First-principles data

[r2SCAN+rVV10] Zr(SCN)2S (C2/m): mass density = 2.31 g/cm³, energy relative to the most stable decomposition products = 355 meV atom⁻¹, cohesive energy of the solid = 5.40 eV/atom
[DFT-r2SCAN] Mg4Rh2H11 (P4mm): mass density = 3.65 g/cm³, energy relative to the most stable decomposition products = 43 meV atom⁻¹, cohesive energy of the solid = 2.87 eV/atom, DOS at the Fermi level = 0.13 per eV per atom
[r2SCAN+rVV10] CsZnSb (P6_3/mmc): mass density = 4.97 g/cm³, energy relative to the most stable decomposition products = -80 meV atom⁻¹, cohesive energy of the solid = 2.26 eV/atom
[DFT-r2SCAN] FeB-type YNi: mass density = 6.10 g/cm³, energy relative to the most stable decomposition products = -28 meV atom⁻¹, cohesive energy of the solid = 4.76 eV/atom, DOS at the Fermi level = 0.70 per eV per atom
[r2SCAN+rVV10] orthorhombic MgSiN2 (Pna21): mass density = 3.16 g/cm³, energy relative to the most stable decomposition products = -215 meV atom⁻¹, cohesive energy of the solid = 5.48 eV/atom; vs experimental value: density 3.12 g/cm³ (X-ray density, X-ray powder diffraction)
[r2SCAN+rVV10] Cd3AsCl3 (P-3m1): mass density = 4.64 g/cm³, energy relative to the most stable decomposition products = 12 meV atom⁻¹, cohesive energy of the solid = 2.53 eV/atom
[r2SCAN+rVV10] colquiriite LiCaAlF6: mass density = 3.04 g/cm³, energy relative to the most stable decomposition products = -16 meV atom⁻¹, cohesive energy of the solid = 5.33 eV/atom; vs experimental value: density 2.99 g/cm³ (trigonal, 300 K)
[DFT-r2SCAN] NOClF2 (Pm): mass density = 2.16 g/cm³, energy relative to the most stable decomposition products = 6 meV atom⁻¹, cohesive energy of the solid = 2.62 eV/atom